Compound; Symmetry; System; Theory; Remark; Result
alpha-Al2O3; R-3c; Mg on Al's site next to Zr on Al's site, charge -1, spin 1/2, about C1 symmetry, nucleus: Mg with 6 O at 1.92 to 2.13 Å, part of the defect, 2.83 Å from the atom with the most spin; PBEsol on HSE06 geometries; -; "magnesium-25 quadrupole coupling constant eQV_zz/h -4.23 MHz; Voronoi spin population of the atom 0.005 electrons"
reaction Rh(EtCp)(cod)* → Rh(cyclo[CCH2CH2CHCHCH2CH2CH])(EtCp)* + H* on Rh(211) precovered with 7.3 CO per nm²; -; 1.78 nm² cell, cod: 1,5-cyclooctadiene; harmonic transition-state theory on rev-vdW-DF2; "this method missed its lab check on clean surfaces' barriers; may be too fast, as any rise to the separated fragments isn't counted"; "lg(k_fwd/s⁻¹) at 200 °C 11.1; lg(k_fwd/s⁻¹) at 300 °C 11.5; lg(k_fwd/s⁻¹) at 400 °C 11.8; log₁₀ of the reaction probability per gas-surface collision at 300 °C, without blocking by the layer 0.0"
(101) surface of α-cristobalite SiO2 with 4.9 Q³ silanols/nm²; -; band of the antisymmetric C-H stretch of CH2 bonded to C and N (2 modes per cell) at the reacting site after the step O-SiMe3* + SiH2(NEt2)2 → O-SiH2(NEt2)* + SiMe3(NEt2) (earlier: SiMe3(NMe2) binds at O-H and loses NMe2 as HNMe2), 1.6 nm² cell; r2SCAN+rVV10; the product may have lower forms; "mean bond length ⟨r⟩ of the stretching bonds 1.095 Å; Cartesian harmonic force constant k coupling the two atoms along their bond 29.3 eV/Å²"
the reaction SiH2I2* → SiH2I* + I* on Ru/Si-terminated CsCl-type RuSi(110) precovered with 7.2 Cl per nm²; -; 0.97 nm² cell; harmonic transition-state theory on rev-vdW-DF2; "this method missed its lab check on clean surfaces' barriers; the surface itself rearranges; any barrier to entering the layer is left out; only an estimate, as no saddle converged"; log₁₀ of the reaction probability per gas-surface collision at 300 °C, without blocking by the layer -1.2
breaking of the Si–N bond by two molecules of aqueous HF in a Si(NH2)(OH)2-N(SiH3)2 cluster representing silicon nitride; -; 3 further explicit waters, etchant at 1 mol/L, its parts already together, associative path; r2SCAN-D4/SMD//B3LYP-D4; "this method missed its lab check; probably overstates the barrier, as another protonated group would leave first; ωB97M-V's Si-N barriers are far below those from measured etch rates"; "overall free-energy barrier ΔG‡ (25 °C, largest climb from the reactants or any earlier minimum) 29.7 kJ mol⁻¹; decadic logarithm of the Eyring–Polanyi rate per bond in s⁻¹ at 25 °C with the pre-formed etchant complex at 1 mol dm⁻³ 7.6"
cubic Y2O3; Ia-3; Ca on Y's site next to F on O's site, charge -1, spin 1/2, on the Y site with 6 O at a mean 2.28 Å, about C1 symmetry, nucleus: Y with 6 O at 2.27 to 2.34 Å, 3.83 Å from the atom with the most spin; PBEsol on HSE06 geometries; -; Voronoi spin population of the atom 0.113 electrons
cubic diamond (C); -; substitutional Li impurity (Li_{C}), charge -2, spin 1/2, about C3v symmetry, nucleus: C with 3 C at 1.47 to 1.50 Å and 1 Li at 1.70 Å, 2.8 Å from the atom with the most spin, mean of 3 alike; hybrid DFT (HSE06); -; "smallest-magnitude principal value of the ¹³C hyperfine tensor 11.5 MHz; intermediate-magnitude principal value of the ¹³C hyperfine tensor 11.5 MHz; A(¹³C) principal value (largest in magnitude) 39.5 MHz; core spin-polarisation contribution to the ¹³C Fermi contact term -10.2 MHz"
initially bare Ir(111), after adsorbing 23.6 O per nm²; -; reaction O(g) → O(surface), 0.76 nm² cell; r2SCAN+rVV10; "this method missed its lab check; a rebuilt layer, which a real surface needn't reach; r2SCAN+rVV10's magnetism here may be an artefact"; integral reaction energy at this coverage, averaged from zero coverage -4.00 eV